overlayer of O atoms on C49-TiSi2(021) (Si termination, a < c < b), in-plane cell area 1.36 nm² by optB88-vdW//rev-vdW-DF2 (remark: not checked against measurements; the surface itself rearranges; lies above a mixture of thinner and denser layers in rev-vdW-DF2) => mean energy of formation per adsorbate from O2(g) at 9.6 per nm² -3.72 eV, mean energy of formation per adsorbate from O2(g) at 11.1 per nm² -3.72 eV
SiH3-covered Si-terminated NbSi2(10-12), in-plane cell area 1.53 nm² by optB88-vdW//rev-vdW-DF2 (remark: not checked against measurements; at best metastable in rev-vdW-DF2) => average formation energy per adsorbate at a coverage of 9.8 nm⁻², relative to gas-phase SiH4 and H2 -0.03 eV
TiSi(210) slab (bulk axes b < c < a) with a layer of Br adatoms on its Si-terminated surface, in-plane cell area 0.97 nm² by rev-vdW-DF2 (remark: not checked against measurements; at best metastable in rev-vdW-DF2; lies above a mixture of thinner and denser layers in rev-vdW-DF2) => mean energy of formation per adsorbate from Br2(g) at 11.3 per nm² -1.06 eV
an adlayer of (CH3)3CN on Mo(321), 1.11 nm² cell by rev-vdW-DF2 (remark: not checked against measurements; a forced packing, past saturation) => average formation energy ΔE_form per adsorbed species at 5.4 adsorbates/nm², with gaseous CH4, NH3 and H2 as references 2.23 eV
SiCl(ads) layer on hex-MoSi2(10-11) (Si-term.), in-plane cell area 1.07 nm² by rev-vdW-DF2 (remark: not checked against measurements; at best metastable in rev-vdW-DF2) => average formation energy ΔE_form per adsorbed species at 11.2 adsorbates/nm², with gaseous SiH4, HCl and H2 as references -0.86 eV
layer of adsorbed CH3C(NCH3)2 on the Al/Ni-terminated NiAl(110) slab, 0.94 nm² cell, Me-amd: N,N'-dimethylacetamidinate by rev-vdW-DF2 (remark: not checked against measurements; the surface itself rearranges; a forced packing, past saturation) => average formation energy ΔE_form per adsorbed species at 5.3 adsorbates/nm², with gaseous CH4, NH3 and H2 as references 5.07 eV
atomic Ni adlayer on nickel (111), in-plane cell area 0.85 nm² by RPBE//rev-vdW-DF2 (remark: not checked against measurements; lies above a mixture of thinner and denser layers in rev-vdW-DF2) => mean formation energy per adsorbate under Ni-rich conditions (μ_Ni of the bulk solid) at 4.7 nm⁻² 0.66 eV, mean formation energy per adsorbate under Ni-rich conditions (μ_Ni of the bulk solid) at 7.1 nm⁻² 0.53 eV, mean formation energy per adsorbate under Ni-rich conditions (μ_Ni of the bulk solid) at 9.4 nm⁻² 0.38 eV, mean formation energy per adsorbate under Ni-rich conditions (μ_Ni of the bulk solid) at 11.8 nm⁻² 0.32 eV, mean formation energy per adsorbate under Ni-rich conditions (μ_Ni of the bulk solid) at 14.2 nm⁻² 0.21 eV, mean formation energy per adsorbate under Ni-rich conditions (μ_Ni of the bulk solid) at 16.5 nm⁻² 0.13 eV
(CH3)3CN-covered Si-terminated Mo3Si(110), in-plane cell area 1.35 nm² by rev-vdW-DF2 (remark: not checked against measurements; the surface itself rearranges; a forced packing, past saturation; may be far too high, as forms that rebuild the surface were set aside) => average formation energy ΔE_form per adsorbed species at 5.9 adsorbates/nm², with gaseous CH4, NH3 and H2 as references 4.46 eV
N(CH3)2-covered Al-terminated Al3Ti(110), in-plane cell area 1.4 nm² by optB88-vdW//rev-vdW-DF2 (remark: not checked against measurements) => average formation energy ΔE_form per adsorbed species at 5.7 adsorbates/nm², with gaseous CH4, NH3 and H2 as references 1.24 eV, average formation energy ΔE_form per adsorbed species at 6.4 adsorbates/nm², with gaseous CH4, NH3 and H2 as references 1.51 eV
an adlayer of (CH3)3CN on Si-terminated TaSi2(10-12), 2.04 nm² cell by rev-vdW-DF2 (remark: not checked against measurements) => average formation energy ΔE_form per adsorbed species at 0.5 adsorbates/nm², with gaseous CH4, NH3 and H2 as references 1.52 eV, average formation energy ΔE_form per adsorbed species at 1.0 adsorbates/nm², with gaseous CH4, NH3 and H2 as references 1.54 eV, average formation energy ΔE_form per adsorbed species at 1.5 adsorbates/nm², with gaseous CH4, NH3 and H2 as references 1.61 eV, average formation energy ΔE_form per adsorbed species at 2.0 adsorbates/nm², with gaseous CH4, NH3 and H2 as references 1.62 eV, average formation energy ΔE_form per adsorbed species at 2.5 adsorbates/nm², with gaseous CH4, NH3 and H2 as references 1.71 eV, average formation energy ΔE_form per adsorbed species at 2.9 adsorbates/nm², with gaseous CH4, NH3 and H2 as references 1.81 eV
atomic Ir adlayer on iridium (111), in-plane cell area 1.03 nm² by optB88-vdW//rev-vdW-DF2 (remark: not checked against measurements; lies above a mixture of thinner and denser layers in rev-vdW-DF2) => mean formation energy per adsorbate under Ir-rich conditions (μ_Ir of the bulk solid) at 3.9 nm⁻² 1.03 eV, mean formation energy per adsorbate under Ir-rich conditions (μ_Ir of the bulk solid) at 5.8 nm⁻² 0.86 eV, mean formation energy per adsorbate under Ir-rich conditions (μ_Ir of the bulk solid) at 7.8 nm⁻² 0.63 eV, mean formation energy per adsorbate under Ir-rich conditions (μ_Ir of the bulk solid) at 9.7 nm⁻² 0.49 eV, mean formation energy per adsorbate under Ir-rich conditions (μ_Ir of the bulk solid) at 11.6 nm⁻² 0.32 eV, mean formation energy per adsorbate under Ir-rich conditions (μ_Ir of the bulk solid) at 13.6 nm⁻² 0.17 eV
atomic Cl overlayer on Si-terminated PtSi(011), with axes b < a < c, in-plane cell area 1.58 nm² by rev-vdW-DF2 (remark: not checked against measurements) => mean energy of formation per adsorbate from Cl2(g) at 0.6 per nm² -2.40 eV, mean energy of formation per adsorbate from Cl2(g) at 2.5 per nm² -2.43 eV, mean energy of formation per adsorbate from Cl2(g) at 3.8 per nm² -2.43 eV, mean energy of formation per adsorbate from Cl2(g) at 5.1 per nm² -2.43 eV, mean energy of formation per adsorbate from Cl2(g) at 5.7 per nm² -2.27 eV, mean energy of formation per adsorbate from Cl2(g) at 6.3 per nm² -2.15 eV